Crystal  Case  Method  Remark  Result
first transition state in the aqueous cleavage of the Sn-O bond of Sn(CH3)2(OH)-OSn(OH)2CH3 (a cluster model of a tin-oxo resist) by HCl  3 further explicit waters, etchant at 1 mol/L, its parts already together, a path on which the metal first binds the new group; at this point: Sn-Cl forms  B3LYP-D4/C-PCM  the vibrations don't confirm a saddle  Sn-O distance (bond to the leaving group) 2.109 Å; magnitude of the imaginary frequency 26 cm-1; Sn-Cl distance (forming bond) 3.587 Å; angle between the forming bond and the bond to the leaving group 57 degrees
second transition state in the aqueous cleavage of the Sn-O bond of Sn(CH3)(OH)2-OSn(OH)2CH3 (a cluster model of a tin-oxo resist) by NH3  3 further explicit waters, etchant at 1 mol/L, a path on which the metal first binds the new group; at this point: Sn-O breaks  B3LYP-D4/C-PCM  -  Sn-O distance (bond to the leaving group) 2.961 Å; magnitude of the imaginary frequency 48 cm-1
2nd TS of Sn-O scission in SnO<sub>2</sub> wet etching (etchant H<sub>3</sub>PO<sub>4</sub>, water solvent, cluster model Sn(OH)<sub>3</sub>-OSn(OH)<sub>3</sub>)  6 further explicit waters, etchant at 1 mol/L, a path on which the metal first binds the new group; at this point: Sn-O forms and Sn-O breaks  B3LYP-D4/C-PCM  -  Sn-O distance (bond to the leaving group) 3.018 Å; magnitude of the imaginary frequency 75 cm-1; Sn-O distance (forming bond) 2.337 Å; angle between the forming bond and the bond to the leaving group 137 degrees